* trigonal NaMgSnCl6 in P-31c: r²SCAN+rVV10 shifted to the HSE06 gap real part of the refractive index at 589 nm with the electric field perpendicular to c 1.92, refractive index along the c axis at 589 nm 1.87
* orthorhombic RbP5 in Pmc21: r²SCAN+rVV10 shifted to the HSE06 gap refractive index at 589 nm for light polarized along a 3.12, refractive index along the b axis at 589 nm 2.70, refractive index along the c axis at 589 nm 3.51
* C15H14N2O4 in C2/c: r²SCAN+rVV10 shifted to the HSE06 gap refractive index at 589 nm for light polarized at 30° to a 1.68, refractive index along the b axis at 589 nm 1.72, refractive index n for 589 nm light polarised at 20° to the c axis 1.85
* trigonal ordered Cs1.5Na0.5ZnH4 in P-3m1: r²SCAN shifted to the HSE06 gap real part of the refractive index at 589 nm with the electric field perpendicular to c 1.80, refractive index along the c axis at 589 nm 1.79
* monoclinic C21H15ClO in Cc: r²SCAN+rVV10 shifted to the HSE06 gap refractive index along the b axis at 589 nm 1.63, refractive index approximately perpendicular to (001) at a wavelength of 589 nm 1.97, refractive index at 589 nm for light polarized at 9° to a 2.68
* rhombohedral K2GeTeO6 in R3: r²SCAN shifted to the HSE06 gap real part of the refractive index at 589 nm with the electric field perpendicular to c 1.78, refractive index along the c axis at 589 nm 1.74
* triclinic C7H10CuO10 in P-1: r²SCAN+rVV10 shifted to the HSE06 gap refractive index n for 589 nm light polarised at 47° to the c axis 1.47, refractive index at 589 nm for light polarized at 38° to a 1.72, refractive index for 589 nm light polarised at an angle of 7° to the b-axis 1.84
* triclinic GaPuO4(OH)2 in P-1: r²SCAN shifted to the HSE06 gap refractive index for 589 nm light polarised at an angle of 53° to the b-axis 1.92, refractive index at 589 nm for light polarized at 18° to a 2.39, refractive index n for 589 nm light polarised at 3° to the c axis 2.44
* monoclinic PtPuBr6 in C2/m: r²SCAN+rVV10 shifted to the HSE06 gap refractive index n for 589 nm light polarised at 33° to the c axis 0.14, refractive index along the b axis at 589 nm 2.26, refractive index at 589 nm for light polarized at 56° to a 2.31
* hexagonal Pb2(BO3)F in P63/m: r²SCAN shifted to the HSE06 gap real part of the refractive index at 589 nm with the electric field perpendicular to c 2.00, refractive index along the c axis at 589 nm 2.11
* orthorhombic Sr2ScBi2 in Ibam: r²SCAN+rVV10 shifted to the HSE06 gap refractive index at 589 nm for light polarized along a 3.43, refractive index along the b axis at 589 nm 3.28, refractive index along the c axis at 589 nm 3.39
* tetragonal Sr3PbTe4 in P4/mmm: r²SCAN+rVV10 shifted to the HSE06 gap real part of the refractive index at 589 nm with the electric field perpendicular to c 4.39, refractive index along the c axis at 589 nm 2.95
* 6H-perovskite Ba3ErRu2O9: r²SCAN shifted to the HSE06 gap real part of the refractive index at 589 nm with the electric field perpendicular to c 2.05, refractive index along the c axis at 589 nm 2.87
* triclinic CaCr2(P2O7)2 in P1: r²SCAN+U shifted to the HSE06 gap refractive index n for 589 nm light polarised at 49° to the c axis 1.72, refractive index at 589 nm for light polarized at 50° to a 1.74, refractive index for 589 nm light polarised at an angle of 26° to the b-axis 1.75
* orthorhombic La2CuTiS5 in Cmc21: r²SCAN shifted to the HSE06 gap refractive index at 589 nm for light polarized along a 3.44, refractive index along the b axis at 589 nm 3.62, refractive index along the c axis at 589 nm 3.25
* monoclinic FrRb5Zn2O5 in Cm: r²SCAN shifted to the HSE06 gap refractive index n for 589 nm light polarised at 35° to the c axis 1.78, refractive index along the b axis at 589 nm 1.86, refractive index at 589 nm for light polarized at 38° to a 1.88